Calculated properties

Zn₃SeS₂ (space group Cc)
functional: mTASK
computed band gap Eg: 3.77 eV

BaAl₂S₄ (space group I422)
functional: HISS
mean atomic volume: 25.5 Å3/atom

Li₂TlGaSe₄ (space group I4̄)
functional: r2SCAN meta-GGA
mean atomic volume: 25.3 Å3/atom

TiTaNb₂ (space group Pmmm)
functional: DFT-LDA
mean density of states in a window of roughly ±0.2 eV centred on EF: 1.562 states/eV per atom
⟨vF⟩: 4.209 10⁵ m/s

Mg₄S₃Te (space group R3m)
functional: PET-OMAD-S (machine-learned potential)
mean atomic volume: 24.9 Å3/atom

MgHgSe₂ (space group I4̄2d), -2% uniaxial strain along [001]
functional: DFT (PBEsol)
mean atomic volume: 27.3 Å3/atom

zincblende InN, +1.6% biaxial strain in the (001) plane, other dimensions held
functional: r2SCAN meta-GGA
min. optical phonon freq. at Γ (imag. as negative): 430.5 cm-1

CaMgGe (space group F4̄3m)
functional: BLYP+D3
computed lowest direct band-gap energy E_dir: 1.463 eV

K₂TlInI₄ (space group P2/m)
functional: r2SCAN meta-GGA
remark: doubtful
hole conductivity effective mass (directional harmonic mean): 1.335 m_0

Cu2AlBSe4 (space group I-4)
functional: r2SCAN meta-GGA
effective mass of electrons: 0.16 m_0

IrPdCuGa (space group F4̄3m), at 5 GPa
functional: PET-OMat-S (machine-learned potential)
min. optical phonon freq. at Γ (imag. as negative): 150.4 cm-1

Ba₂PbSnSe₃S (space group Pm)
functional: HSE06 hybrid DFT
Debye temperature from elastic constants: 169.9 K

LuAl (space group Pm3̄m)
functional: PET-OMAD-S (machine-learned potential)
incompressibility: 73 GPa

Cd2BeSeTe2 (space group Imm2)
functional: DFT (PBEsol)
remark: doubtful
one-third of the trace of the high-frequency dielectric tensor: 8.282
Tr(κL)/3 at room temperature: 3.424 W/m-K
mean phonon thermal conductivity κph at room temperature, excluding phonon-isotope scattering: 3.486 W/m-K
static refractive index n(0) averaged over directions: 2.878

SrMo₂Si₂C (space group P4/mmm), +3.6% shear strain between [100] and [001]
functional: r2SCAN meta-GGA
min. optical phonon freq. at Γ (imag. as negative): 136.4 cm-1

Ti2WAl5 (space group Pmmm)
functional: DFT (PBEsol)
Debye temperature from elastic constants: 485.2 K

CsK₂InCl₆ (space group R3)
functional: r2SCAN meta-GGA
effective mass of electrons: 0.84 m_0

Co2PdSn4 (space group R-3m), +2.25% biaxial strain in the (0001) plane, other dimensions held
functional: MGGAC
mean density of states in a window of roughly ±0.2 eV centred on EF: 0.614 states/eV per atom

Y₂Sc₃In₂N₇ (space group R3m), -1.5% biaxial strain in the (0001) plane
functional: DD-PBE0
computed band gap Eg: 1.32 eV

KPH₂ (space group Imm2)
functional: r2SCAN meta-GGA
heat of formation: -0.35 eV/atom

BiSbSTeSe (space group Cm), -1% biaxial strain in the (100) plane
functional: vdW-DF
mean atomic volume: 33.0 Å3/atom

CsRbH₄N₂ (space group Pm), +3% biaxial strain in the (001) plane
functional: r2SCAN meta-GGA
computed band gap Eg: 2.43 eV

Li₂O (space group P4₂/mnm), -3.6% biaxial strain in the (110) plane, other dimensions held
functional: r2SCAN meta-GGA
average nearest-neighbor distance: 1.836 Å
shortest bond length from O to its first coordination sphere: 1.815 Å
longest O–X distance (X = first-shell neighbor): 1.884 Å

InB₄N₃As₂ (space group R3m)
functional: DFT-LDA
mean density of states in a window of roughly ±0.2 eV centred on EF: 0.074 states/eV per atom

Pd₂P (space group Fm3̄m)
functional: SG4
C44: 45.11 GPa
free-carrier plasma energy averaged over all directions: 6.603 eV
direction-averaged ρλ: 7.120 10⁻¹⁶ Ω m²
νH: 0.394
polycrystalline longitudinal sound velocity: 5.189 km/s
polycrystalline transverse sound velocity: 2.171 km/s

BaBeSnO₄ (space group Cm)
functional: HSE06 hybrid DFT
computed lowest direct band-gap energy E_dir: 4.556 eV

Rh₃PtAl₄ (space group Pmmm), at 3 GPa
functional: DFT (PBEsol)
min. optical phonon freq. at Γ (imag. as negative): 99.26 cm-1

Sr₅SSe₄ (space group I4/mmm), at 3 GPa
functional: DFT (PBEsol)
remark: without LO-TO splitting
highest-frequency Γ mode without LO–TO splitting: 245 cm-1

YSi₂TaO₈ (space group I4̄m2)
functional: DFT (PBEsol)
effective mass of electrons: 1.87 m_0

α-SnS (space group Pnma), +2% uniaxial strain along [001]
functional: HSE06 hybrid DFT
computed band gap Eg: 1.41 eV
experiment: unstrained SnS (herzenbergite, Pnma): band gap 1.1 eV (indirect)

fluorite-type SrCl2 (space group Fm-3m), -2.4% biaxial strain in the (111) plane
functional: DFT (PBEsol)
remark: without LO-TO splitting
highest-frequency Γ mode without LO–TO splitting: 188 cm-1

triclinic CaGe₂O₅, -1% biaxial strain in the (100) plane
functional: r²SCAN+D3(BJ)-ATM
computed band gap Eg: 3.70 eV